DFT results

When a (110)-oriented surface of HfTi$_4$Bi$_4$ (space group I4/m, tetragonal) (outermost layer Bi, subsurface Ti) is calculated with r²SCAN, the surface energy γ is 0.45 J/m^2. When a (100)-oriented surface of SrAuAl$_2$ (space group Cmcm, orthorhombic) (outermost layer SrAuAl$_2$, subsurface SrAuAl$_2$) is calculated with r²SCAN, the vacuum work function is 3.99 eV. When a (31-1)-oriented surface of Ba$_2$SrMoO$_6$ (space group C2/m, monoclinic) (outermost layer O, subsurface O and O) is calculated with r²SCAN, the surface energy γ is 0.77 J/m^2. We ran HSE on tantalum hopping between interstitial positions in polar orthorhombic HfO$_2$ (+2 charge state, unpaired electrons: 1) (remark: r2SCAN's barrier changed by +0.33 eV from the smaller supercell to the larger, so it may not be converged in the cell's size) and found that its migration barrier along [0 0 1] is 2.50 eV. When a (100)-oriented surface of SrVO$_2$(PO$_4$) (space group P2$_1$/c, monoclinic) (outermost layer O, subsurface O and VP, from the bulk band edges) is calculated with r²SCAN, the IP is 8.55 eV. When a (110)-oriented surface of La$_5$Ge$_6$ (space group Cmmm, orthorhombic) (outermost layer Ge, subsurface La, Ge and La) is calculated with r²SCAN, the surface relaxation Δz of the outer Ge atoms (relative to the slab center, outward positive) is -0.06 Å. We ran r²SCAN on a (100)-oriented surface of Nd$_4$MgIr (space group F-43m, cubic) (outermost layer half a plane of Mg, subsurface Nd) and found that its vacuum work function is 3.10 eV. We ran r²SCAN on the (110) surface of ScFe2 (space group Fd-3m) (ending in half a plane of Fe over ScFe) and found that its surface energy γ is 2.07 J/m^2.